DFT results

With one-shot HSE06 on r2SCAN+rVV10 orbitals and geometries, we obtain for an isolated slab with 8 metal-atom layers built from bulk P21/c ZrO₂ in the (011) orientation (1 HF adsorbed on each surface per 38 Å² cell) (remark: not checked against measurements; sensitive to the arrangement of H; the k-mesh can miss a band edge) an average bulk-based EA of the two surfaces of 3.00 eV.
Calculations on an unsupported 6-cation-layer HfO₂ (001) slab cleaved from the tetragonal P42/nmc phase (indexed with a = 3.6 Å, b = 3.6 Å, c = 5.2 Å, clean slab biaxially strained by -1.5%) with r2SCAN+rVV10 (remark: not checked against measurements; the k-mesh can miss a band edge) yield an average bulk-based EA of the two surfaces of 3.16 eV.
Calculations on a free-standing (110) film of 8 cation layers cut from polar orthorhombic (Pca21) Hf0.5Zr0.5O2 (polar axis c, Hf and Zr in alternate planes, with 1 × (3 O replaced by 2 N) on each face per 37 Å² cell) with HSE06 on r2SCAN+rVV10 geometries (remark: not checked against measurements; the k-mesh can miss a band edge) yield an electron affinity (EA) from the bulk conduction band minimum, higher-vacuum-level face of 0.93 eV and an electron affinity (EA) based on the bulk conduction band edge, on the side where the vacuum level is lower of 0.56 eV.